At the PBE level, tetragonal Cd4 Pb1 S4 Se1 (space group I-4m2) (remark: doubtful: it includes the strain energy of another functional's geometry) shows an E_f of -0.52 eV per atom.

At the PBE level, orthorhombic Co9 Nb1 Ta1 Ti1 (space group Amm2) (under uniaxial strain of +2% in the [100] direction, other dimensions fixed) (remark: doubtful) shows an electronic DOS in a window of about ±0.4 eV centered on the Fermi energy of 1.026 states/eV per atom, a spin polarization P close to the Fermi level of -53.44 %, a maximum local spin moment of 0.916 Bohr magnetons and an energy difference ΔE with respect to the unstrained lattice of 1.267 meV atom⁻¹.

According to LDA, cubic B3 In1 N4 (space group P-43m) has an incompressibility of 292 GPa.

According to r2SCAN, hexagonal Co5 Cu1 (space group P-62m) (uniaxial [1-100] strain of +3.6%) has a magnetic moment of 1.47 Bohr magnetons per atom.

According to optB88-vdW, orthorhombic ordered Mo0.75W0.25S2 (space group Imm2) has a volume per atom of 18.5 A^3/atom.

According to SCAN, a freestanding sheet of Bi2 Ge1 Te4 (uniaxial Δa/a0 = +2% at fixed transverse dimensions, with a the shortest lattice vector) has an electron effective mass m* of 0.09 m₀.

According to rev-vdW-DF2, trigonal ordered TiS0.5Se1.5 (space group P3m1) has an E_f of -1.26 eV per atom.

According to rev-vdW-DF2, Sn3GeO4 (space group C2/m) (+3% uniaxial strain along [001]) has an electron effective mass m* of 0.33 m₀.